{"formula": "(010) Ta3Nb2VC6 surface", "sg": "C2/m", "case": "film thickness 14.0 Å", "xc": "PBEsol", "WF [eV]": 4.0}
{"formula": "(100) Ruddlesden-Popper barium orthostannate surface", "sg": "I4/mmm", "case": "film thickness 10.4 Å", "xc": "HSE06", "ionization energy [eV]": 4.9}